formula; space group; system; experiment; functional; remark; result
La2PtCu3Al4; C222; mercury incorporated on the aluminum sublattice (HgAl) (site 2 of 3), 1/12 substitution; -; r²SCAN; -; "unit cell dimension a 5.999 angstrom; unit-cell parameter b 6.190 angstrom; c-axis lattice parameter 10.28 angstrom; mean distance between the dopant and its 4 nearest neighbours 2.648 angstrom; per-atom volume change ΔV/V0 1.142 %"
CaMgAuIn; Cmc21; (110) surface, 8.2 Å film; -; TM; doubtful; average DOS within approximately ±0.2 eV of the Fermi level 0.557 states/eV per atom
ZrSbSe; C2/m; molybdenum incorporated on the antimony sublattice (MoSb), 1/10 substitution; -; HISS; -; average DOS within approximately ±0.4 eV of the Fermi level 0.191 states/eV per atom
Mn2FeGe; P4/mmm; vanadium incorporated on the manganese sublattice, 1/16 substitution; -; PBEsol; doubtful; "average DOS within approximately ±0.4 eV of the Fermi level 0.769 states/eV per atom; near-EF spin polarization 15.16 %; total spin magnetic moment of the cell 43.95 μB; maximum atom-resolved spin moment 2.166 μB"
(11-20) CdZn2S2Se surface; R3m; 7.9 Å slab; -; r2SCAN+D4; -; surface energy per unit area 0.42 J/m^2
(001) ZrVGe surface; I4/mmm; 21.6 Å slab; -; r²SCAN; -; "nearest-neighbor distance averaged over all atoms 2.651 angstrom; height difference between the highest and lowest nuclei in the film 19.13 angstrom; smallest interatomic separation 2.615 angstrom"
Ca2Bi2O7; Imma; arsenic incorporated on the bismuth sublattice (AsBi) (site 1 of 2), 1/8 substitution; -; HISS; -; "computed largest energy gap near the Fermi level 2.309 eV; computed energy gap between occupied and unoccupied states 2.309 eV"
Pb2ClF5; I4mm; -; -; PBEsol; -; volume per atom 24.1 Å³ per atom
scheelite dysprosium orthovanadate; -; -; DyVO4 (phase not stated): ordered moment 8.6 μB (for Dy, 1.5 K, neutron diffraction); sX-LDA; doubtful; maximum atom-resolved spin moment 5.872 μB
MnPtCuAl; -; (110) film, about 11 Å thick, with In for the outermost Al; -; r²SCAN; -; work function Φ 4.38 eV
Sr4SnPbS6; C2; -; -; WC; doubtful; electron effective mass 0.66 m₀
NbMoCr2C2; P4mm; -; -; r2SCAN+rVV10; -; average DOS within approximately ±0.4 eV of the Fermi level 0.628 states/eV per atom